{"formula": "Mg2P2Se6", "sg": "C2/m", "xc": "r2SCAN+rVV10", "electrons per atom (filled shells, P 3p)": 3.0, "electrons per atom (filled shells, Se 4p)": 4.7, "band centre from the valence band top (filled shells, Se 4p) [eV]": -2.20}
{"formula": "Y3Pt8Zn", "sg": "R3m", "xc": "r2SCAN meta-GGA", "field gradient Vzz (Zn) [×10²¹ V/m²]": -3.31, "field gradient's asymmetry (Zn)": 0.00, "quadrupole coupling size (Zn) [MHz]": 9.78, "highest NQR line (Zn) [MHz]": 2.93}
{"formula": "Li4MgTeO6", "sg": "C2", "xc": "r2SCAN meta-GGA", "energy above hull [meV/atom]": 0.0, "cohesive energy [eV/atom]": 4.39, "density [g/cm³]": 4.14, "formation energy with spin-orbit coupling [eV/atom]": -2.109}
{"formula": "C20H16Cl2O4S2", "sg": "P-1", "xc": "r2SCAN+rVV10", "electrons per atom (filled shells, S 3p)": 1.8, "band centre from the valence band top (filled shells, S 3p) [eV]": -6.87, "electrons per atom (filled shells, Cl 3p)": 5.1, "band centre from the valence band top (filled shells, Cl 3p) [eV]": -2.85}
{"formula": "Au2Zn3Ga", "sg": "Pmc2_1", "xc": "r2SCAN meta-GGA", "theoretical band gap with spin-orbit coupling [eV]": 0.00}
{"formula": "Ag3BiSe4", "sg": "C2/m", "xc": "r2SCAN meta-GGA", "density [g/cm³]": 7.57}
{"formula": "YTi2Zn9", "sg": "R-3m", "xc": "r2SCAN meta-GGA", "states at the Fermi level [per eV per atom]": 0.33}
{"formula": "MgMo2O2(PO4)2", "sg": "P1", "xc": "r2SCAN+U", "mean Bader charge (Mg) [e]": 1.78, "mean Bader charge (Mo) [e]": 2.42, "mean Bader charge (P) [e]": 3.89, "mean Bader charge (O) [e]": -1.44}
{"formula": "FeReBr7", "sg": "Pc", "xc": "r2SCAN+U+rVV10", "mean spins with what they induce (Fe) [μB]": 5, "mean spins with what they induce (Re) [μB]": 3}
{"formula": "Co2NbGa", "sg": "P6_3/mmc", "xc": "r2SCAN meta-GGA", "quadrupole coupling size (Nb) [MHz]": 38.2, "highest NQR line (Nb) [MHz]": 6.35, "field gradient Vzz (Ga) [×10²¹ V/m²]": 9.85, "field gradient's asymmetry (Ga)": 0.17, "quadrupole coupling size (Ga) [MHz]": 40.7, "highest NQR line (Ga) [MHz]": 20.5}
{"formula": "Cu4SiP8", "sg": "I4_1/a", "xc": "r2SCAN meta-GGA", "electron density of states mass [m_e]": 0.75, "effective density of conduction states at 300 K [per cm³]": 1.6e+19, "distance to the next conduction band [eV]": 0.03, "hole mass [m_e]": 0.92, "hole density of states mass [m_e]": 4.1, "effective density of valence states at 300 K [per cm³]": 2.1e+20}
{"formula": "TlSrInF6", "sg": "Imma", "xc": "r2SCAN meta-GGA", "theoretical least direct gap [eV]": 5.10, "theoretical band gap with spin-orbit coupling [eV]": 4.98}